With OFR2, we obtain for Pd<sub>2</sub>Pt<sub>2</sub>Ca<sub>2</sub>P<sub>3</sub> in I-4m2, no. 119 a density of states N(E) averaged over approximately E<sub>F</sub> ± 0.4 eV of 0.382 states/eV per atom.